First-principles data

crystal & case & functional & remark & W-O bond length of the newly formed bond in the product [angstrom] \\
\hline
amorphous SiO2 with 4.1 OH per nm² & reaction O-H* + O-W(NtBu)2(NMe2)* → (O)2W(NtBu)2* + HNMe2 (later ligand exchange; following O-H* + W(NtBu)2(NMe2)2 → O-W(NtBu)2(NMe2)* + HNMe2; the grafted W is bonded to one O of the surface), 1.45 nm² cell & r²SCAN+rVV10 & may be largely strain; one patch of a glass that a learned potential made & 1.95 \\